Computed values

With RPBE at r2SCAN's lattice, we obtain for the C–S complex (C_Si–S_Si) in elemental silicon (Si) (charge 0, C3v symmetry, local vibrational mode: the only one, 2-fold degenerate) a harmonic vibrational frequency (64-site supercell, single k-point) of 788 1/cm.
Calculations on the band of the antisymmetric Hf-Cl stretch of Cl bonded to Hf (the lower in wavenumber of 2 such; one mode per cell) at the reacting site after the step Hf-O-H* + HfCl4 → Hf-O-HfCl3* + HCl (earlier: HfCl4 binds at O-H and loses Cl as HCl, then H2O replaces the grafted group's Cl with OH, releasing HCl (three times)) on SiO₂(101) (α-cristobalite, 4.9 single silanols/nm²) (simulation cell of 1.6 nm²) with r2SCAN+rVV10 (remark: such values missed their lab check in r2SCAN+rVV10; the product may have lower forms; less sure, as it couples to atoms that were held) yield a band position (harmonic approximation) of 312 1/cm.